First-principles data

r²SCAN+rVV10 predicts that methoxo(methyl)bis(methylcyclopentadienyl)hafnium adsorbed on a full inhibitor layer of acetylacetone (enol) (bound by Hacac + NH2* → C5H7O2* + NH3; 3.4 per nm²), less one molecule per cell, on amorphous Si₃N₄ with surface densities of 4.3 NH₂ and 4.3 NH per nm² (lateral cell area: 1.16 nm²) (remark: one patch of a glass that a learned potential made; the slab has a lower form) has a minimum interatomic distance between H of the adsorbed molecule and O of the inhibitor layer of 2.38 Å, a Δz of the precursor's Hf from the undisturbed layer's top heavy atom, positive above it of 1.7 Å and a net Bader charge of the adsorbed molecule of 0.01 e.